Calculated properties

When SnZrBa₂O₆ in P4/mmm (+2% strain applied along the [110] axis) is calculated with PBEsol, the unit-cell parameter a is 5.899 Å, the c is 4.153 Å, the crystal density is 6.673 g/cm³, the average nearest-neighbor distance ⟨d_NN⟩ is 2.244 Å, the shortest Zr–neighbor distance in the first coordination shell is 2.070 Å and the largest Zr–ligand distance in the first coordination shell is 2.115 Å.